Computed values

| Compound | Symmetry | Theory | Remark | Result |
|---|---|---|---|---|
| trigonal NiIn3 (10-11) surface | P-3m1 | RPBE | relaxed again to a volume 8% larger than its try's | adsorption energy of atomic hydrogen at the GGA-RPBE level 0.17 eV |
| triclinic CaY7SbSi3O20 | P1 | DFT-r2SCAN | - | calculated E_g (direct) 4.03 eV |